Simulation summary

Compound & Symmetry & Functional & Remark & Result \\
\hline
Sr2AuScO6 & Fm-3m & DFT-r2SCAN & - & V/N 12.9 Å3/atom \\
SrYZn$_{4}$ & P6/mmm, #191 & DFT-r2SCAN & - & unscreened Drude plasma energy 3.97 eV; lowest bare plasma energy over all polarisations 2.78 eV; lowest plasmon energy ħω_pl 11.88 eV; negative of the ratio of the real to the imaginary part of the permittivity at 633 nm 0.34; percentage of solar radiation absorbed by an opaque slab 43 %; visible light transmittance of a 10 nm film 37 % \\
PtGe$_{2}$ & P$\bar{1}$, #2 & DFT-r2SCAN & - & unscreened Drude plasma energy 4.53 eV; lowest bare plasma energy over all polarisations 3.24 eV; lowest plasmon energy ħω_pl 18.39 eV; percentage of solar radiation absorbed by an opaque slab 43 %; visible light transmittance of a 10 nm film 21 %; hyperbolic bandwidth 0.00 eV \\
Ca3PuN4 & P2/c & DFT-HSE06 & - & calculated smallest direct band-gap energy E$_{g}$,dir 1.79 eV \\
Rb$_{3}$Ac$_{3}$HfO$_{8}$ & R$\bar{3}$m, #166 & r²SCAN shifted to the HSE06 gap & - & photon energy at which the direct absorption coefficient reaches 1 μm⁻¹ 4.24 eV; calculated energy difference ΔE (absorption onset minus band gap) 0.39 eV; photon energy at which the direct absorption coefficient reaches 10 μm⁻¹ 5.25 eV; linear absorption coefficient (direct transitions, 589 nm) 0.00 per μm; η$_{max}$ of an ideal 0.5 μm thick solar cell (direct transitions only) 0.0 % \\
Na$_{3}$Li$_{2}$ReO$_{6}$ & C2/m, #12 & DFT-r2SCAN & - & electron effective mass m$_{n}$* (density of states) 4.3 mₑ; effective DOS N$_{c}$ (T = 300 K) 2.2e+20 cm⁻³; energy separation to the next conduction band 0.15 eV; hole effective mass m$_{h}$* 4.6 mₑ; hole density-of-states effective mass 12 mₑ; valence-band effective DOS at 300 K 1e+21 cm⁻³ \\
Ca$_{2}$Ir$_{2}$Zn$_{3}$Al & Cm, #8 & DFT-r2SCAN & - & shortest Ir–Al distance 2.48 angstrom; shortest Ir–Zn distance 2.54 angstrom; shortest Ca–Ir distance 2.90 angstrom \\
Mg15Sb & P-6m2 & DFT-r2SCAN & - & density of states at the Fermi energy 0.35 per eV per atom \\
Mg$_{3}$Pt$_{4}$Cu & P4/mmm, #123 & DFT-r2SCAN & - & volume-normalized absorption cross section of a small nanosphere in water (400–700 nm) 18 μm²/μm³; volume-normalized absorption cross section of a small nanosphere in water (700–1350 nm) 5.8 μm²/μm³ \\
Na$_{2}$Nb$_{2}$SeS$_{3}$ & P3m1, #156 & DFT-r2SCAN & - & shortest Nb–S distance 2.52 angstrom; shortest Nb–Se distance 2.61 angstrom; shortest Na–S distance 2.80 angstrom \\
CrAs$_{4}$ & C2/c, #15 & DFT-r2SCAN & - & occupation n_3d per Cr atom 5.0; Cr 3d-band center vs. E$_{F}$ (occupied states) -2.62 eV; occupation n_4s per As atom 1.7; As 4s-band center vs. E$_{F}$ (occupied states) -11.74 eV; occupation n_4p per As atom 3.4; As 4p-band center vs. E$_{F}$ (occupied states) -4.22 eV \\
AuAlSe$_{2}$ & C2, #5 & r²SCAN+rVV10 & - & shortest Al–Se distance 2.42 angstrom; shortest Au–Se distance 2.44 angstrom \\
Tl$_{8}$Se$_{3}$Br$_{2}$ & C2/m, #12 & r²SCAN+rVV10 & - & DOS-weighted average of E − E$_{VBM}$ over occupied Br 4p states -3.06 eV \\
AgUF6 & R-3 & r²SCAN+U shifted to the HSE06 gap & - & n$_{o}$(589 nm) 1.62; refractive index at 589 nm for light polarized along c 1.69 \\
TiO(SO$_{4}$) & C2/c, #15 & r²SCAN shifted to the HSE06 gap & - & refractive index in the long-wavelength limit 1.93; high-frequency dielectric constant 3.72; optical constant n at 589 nm 1.99; birefringence Δn at long wavelengths 0.193; optical birefringence at 589 nm 0.225; ν$_{d}$ 21 \\
SrGa$_{4}$O$_{7}$ & Pmn2$_{1}$, #31 & DFT-r2SCAN & - & second-order elastic constant C$_{44}$ 24.9 GPa; second-order elastic constant C$_{55}$ 30.0 GPa; second-order elastic constant C$_{66}$ 15.1 GPa \\
Ti$_{2}$ZnAl$_{3}$ & Cmmm, #65 & DFT-r2SCAN & metallic, and in good metals electrons carry most of the heat & κ$_{e}$ (Wiedemann–Franz, 300 K) 50 W m-1 K-1; Pugh ratio (K/G) 1.36; longitudinal sound velocity 7.31 km s⁻¹; S-wave velocity V$_{S}$ 4.45 km s⁻¹; Debye-averaged speed of sound 4.92 km s⁻¹; T$_{D}$ 587 K; minimum lattice thermal conductivity 1.5 W m-1 K-1 \\
SrMnSbO$_{6}$ & P312, #149 & r²SCAN+U & - & volume-normalized absorption cross section of a small nanosphere in water (400–700 nm) 2.4 μm²/μm³; volume-normalized absorption cross section of a small nanosphere in water (700–1350 nm) 8.2 μm²/μm³ \\
LaIrCuGa$_{2}$ & P4/nmm, #129 & DFT-r2SCAN & - & average La Bader charge 1.59 e; average Ir Bader charge -1.04 e; average Cu Bader charge -0.62 e; average Ga Bader charge 0.04 e \\
Rb2GaBS4 & Fddd & DFT-HSE06 & - & calculated smallest direct band-gap energy E$_{g}$,dir 4.08 eV; calculated band gap in the presence of spin-orbit coupling 3.94 eV \\
BaGeOF$_{4}$ & Pbcm, #57 & DFT-r2SCAN & - & second-order elastic constant C$_{11}$ 79.6 GPa; second-order elastic constant C$_{12}$ 50.6 GPa; second-order elastic constant C$_{13}$ 47.8 GPa; second-order elastic constant C$_{22}$ 147 GPa; second-order elastic constant C$_{23}$ 35.0 GPa; second-order elastic constant C$_{33}$ 158 GPa \\
SrCo$_{2}$O$_{4}$ & Pmmn, #59 & r²SCAN+U & - & magnetic moment 0.00 μ_B/atom \\
La4Ru2Pd & Fdd2 & DFT-r2SCAN & metallic, and in good metals electrons carry most of the heat & Pugh ratio (K/G) 2.70; longitudinal sound velocity 3.08 km s⁻¹; S-wave velocity V$_{S}$ 1.53 km s⁻¹; Debye-averaged speed of sound 1.72 km s⁻¹; T$_{D}$ 172 K; minimum lattice thermal conductivity 0.38 W m-1 K-1 \\
MnHf(AsO$_{4}$)$_{2}$ & I$\bar{4}$m2, #119 & r²SCAN+U & - & occupation n_3d per Mn atom 5.1; DOS-weighted average of E − E$_{VBM}$ over occupied Mn 3d states -1.70 eV; occupation n_5d per Hf atom 1.6; DOS-weighted average of E − E$_{VBM}$ over occupied Hf 5d states -4.81 eV; occupation n_4s per As atom 0.5; DOS-weighted average of E − E$_{VBM}$ over occupied As 4s states -9.69 eV \\